DFT results

## hydroxylated m-HfO₂(-111) with terminal and bridging OH coverages of 2.3 and 2.3 nm⁻², O atom (in C2CoNO3; bonded to N) of the adsorbed product of the step Co(CO)3(NO) → Co(CO)2(NO)* + CO, adsorbed at a surface density of 0.76 × 10¹⁴ per cm²
PBEsol ΔSCF on r2SCAN+rVV10 geometries results
remark: its lab check passed, but had no case like this; the product may have lower forms; less sure, as electrons probably drifted into a level that the hole pulls down
O 1s binding energy (referenced to the vacuum level of the adsorbate-free surface, calibrated to one measured line): 538.48 eV
O 1s CLS relative to the substrate component: 3.13 eV

## hydroxylated wz-ZnO(0001) (5.6 μ-OH nm⁻²), O atom (in C4H9O; bonded to C, and to 2 Zn of the surface) of the adsorbed product of the step OH* + tBuOH → OtBu* + H2O, adsorbed at a surface density of 0.92 × 10¹⁴ per cm²
r2SCAN ΔSCF on r2SCAN+rVV10 geometries results
remark: the slab has an unscreened polarization field; the slab's own field lowers the top's lines by roughly 0.2 eV against the substrate's; the product may have lower forms
O 1s binding energy (referenced to the vacuum level of the adsorbate-free surface, calibrated to one measured line): 533.98 eV
O 1s CLS relative to the substrate component: 0.70 eV
O 1s core-level shift excluding final-state screening, relative to the same line of the substrate: 0.21 eV

## dimerized Ge(100) (2×1) fully covered by OH/H pairs, one per dimer, with the OH groups in line along one side of the row, surface O atom (bonded to Ge, and to Mg of the adsorbate; level with the adsorbate-free surface's top heavy atom) beside the adsorbed product of the step O-H* + MgCp2 → O-Mg(C5H5)* + CpH, adsorbed at a surface density of 0.78 × 10¹⁴ per cm²
PBEsol ΔSCF on r2SCAN+rVV10 geometries results
remark: its lab check passed, but had no case like this; the product may have lower forms
O 1s binding energy (referenced to the vacuum level of the adsorbate-free surface, calibrated to one measured line): 533.91 eV

## OH-terminated m-ZrO₂(-111) (4.5 bridging OH nm⁻²), surface O atom (bonded to H and Zr, and to Si of the adsorbate; 0.1 Å above the adsorbate-free surface's top heavy atom) beside intact adsorbed Si2H6, adsorbed at a surface density of 0.75 × 10¹⁴ per cm²
HSE06 ΔSCF on r2SCAN+rVV10 geometries results
remark: its lab check passed, but had no case like this; a bond of the surface opens
O 1s binding energy (referenced to the vacuum level of the adsorbate-free surface, calibrated to one measured line): 536.58 eV
O 1s CLS relative to the substrate component: 1.95 eV